Calculations on MgZnCdSe₂Te (space group Cmc2₁) with PBEsol+D3 (remark: doubtful: it includes the strain energy of another functional's geometry) yield an energy of mixing ΔE_mix (reference states: MgZn₂Se₂Te and MgCd₂Se₂Te, both in space group Cmc21) of -4.993 meV per atom.